compound; method; remark; result
Si2H6* + Br* -> SiH3SiH2* + HBr* step on the Si-terminated TaSi2(10-12) slab; harmonic transition-state theory on RPBE//rev-vdW-DF2; an adsorbate has partly split; "lg(kf/s⁻¹) at 200 °C, site-normalised, unit coverages 0.6; lg(kf/s⁻¹) at 300 °C, site-normalised, unit coverages 3.0; lg(kf/s⁻¹) at 400 °C, site-normalised, unit coverages 4.6"
SiH2Cl_ad → SiHCl_ad + H_ad on δ-Ni2Si (100) (Ni-terminated, axes b < a < c); harmonic transition-state theory on optB88-vdW//rev-vdW-DF2; the same calculation in rev-vdW-DF2 missed its lab check on barriers; "log10(k1/s⁻¹), forward step, T = 200 °C 10.4; log10(k1/s⁻¹), forward step, T = 300 °C 10.9; log10(k1/s⁻¹), forward step, T = 400 °C 11.3; log10 kb (s⁻¹ per site, unit coverages) at 300 °C 12.7"
decomposition of surface-bound NHN to surface-bound NH and nitrogen adatom on Rh(211); harmonic transition-state theory on r²SCAN+rVV10//rev-vdW-DF2; "the same calculation in rev-vdW-DF2 missed its lab check on barriers; the slab's lower magnetic state isn't used"; "log10(k1/s⁻¹), forward step, T = 200 °C 8.0; log10(k1/s⁻¹), forward step, T = 300 °C 8.9; log10(k1/s⁻¹), forward step, T = 400 °C 9.5; log10 kb (s⁻¹ per site, unit coverages) at 300 °C 0.0"
*Cu(C2H4) → *Cu + *C2H4 on Cu(111); harmonic transition-state theory on r²SCAN+rVV10//rev-vdW-DF2; the same calculation in rev-vdW-DF2 missed its lab check on barriers; "log10(k1/s⁻¹), forward step, T = 200 °C 3.7; log10(k1/s⁻¹), forward step, T = 300 °C 5.4; log10(k1/s⁻¹), forward step, T = 400 °C 6.6; log10 kb (s⁻¹ per site, unit coverages) at 300 °C 10.9"